{"formula": "Eu2Y2Se5", "sg": "I4/mmm", "xc": "r²SCAN", "density [g/cm³]": 5.89, "energy above competing phases [meV/atom]": 198, "cohesive energy [eV/atom]": 4.88, "states at Fermi level [per eV per atom]": 0.57}
{"formula": "IrAg", "sg": "R3̄m", "xc": "r²SCAN", "density [g/cm³]": 16.05, "energy above competing phases [meV/atom]": 196, "cohesive energy [eV/atom]": 4.80, "states at Fermi level [per eV per atom]": 0.79}
{"formula": "SnC", "sg": "P3̄m1", "xc": "r²SCAN+rVV10", "density [g/cm³]": 4.69, "energy above competing phases [meV/atom]": 51}
{"formula": "VCrGaN", "sg": "Pnma", "xc": "r²SCAN", "density [g/cm³]": 6.63, "energy above competing phases [meV/atom]": 77, "cohesive energy [eV/atom]": 4.61, "states at Fermi level [per eV per atom]": 0.51}
{"formula": "AgC2Sb", "sg": "P-1", "xc": "r²SCAN+rVV10", "density [g/cm³]": 6.26, "energy above competing phases [meV/atom]": 52, "cohesive energy [eV/atom]": 5.29, "states at Fermi level [per eV per atom]": 0.11}
{"formula": "Ba2NiPdO4", "sg": "P21/m", "xc": "r²SCAN", "density [g/cm³]": 5.99, "energy above competing phases [meV/atom]": 19, "cohesive energy [eV/atom]": 4.94}
{"formula": "Sr₄Sb₂O₉", "sg": "P2₁/c", "xc": "r²SCAN", "density [g/cm³]": 5.70, "energy above competing phases [meV/atom]": 18, "cohesive energy [eV/atom]": 5.04}
{"formula": "Fe₇Al₈", "sg": "P4/mmm", "xc": "PBEsol", "density [g/cm³]": 5.50, "energy above competing phases [meV/atom]": 29, "states at Fermi level [per eV per atom]": 0.98}
{"formula": "SrInAlO₄", "sg": "Pnma", "xc": "r²SCAN", "density [g/cm³]": 5.97, "energy above competing phases [meV/atom]": 119, "cohesive energy [eV/atom]": 5.40}
{"formula": "HfMoRu", "sg": "Cmcm", "xc": "r²SCAN", "density [g/cm³]": 12.24, "energy above competing phases [meV/atom]": 231, "cohesive energy [eV/atom]": 6.44, "states at Fermi level [per eV per atom]": 0.71}
{"formula": "HfSi₂N₄", "sg": "Pnma", "xc": "r²SCAN", "density [g/cm³]": 5.86, "energy above competing phases [meV/atom]": 51, "cohesive energy [eV/atom]": 6.41}
{"formula": "HfNbNi₂", "sg": "Pm", "xc": "r²SCAN", "density [g/cm³]": 11.01, "energy above competing phases [meV/atom]": 53, "cohesive energy [eV/atom]": 5.85, "states at Fermi level [per eV per atom]": 0.81}